- Ru3 Ti5 [P4/mmm, No. 123]: DFT (r2SCAN) bulk modulus B<sub>0</sub> 183 GPa
- As2 Rb1 Rh2 [I4/mmm, No. 139]: DFT (r2SCAN) bulk modulus B<sub>0</sub> 52 GPa
- Ba1 F2 Mo1 O5 Te1 [P2<sub>1</sub>/c, No. 14]: DFT (r2SCAN) bulk modulus B<sub>0</sub> 40 GPa
- Cd1 Er4 S2 [Cmcm, No. 63]: DFT (r2SCAN) bulk modulus B<sub>0</sub> 80 GPa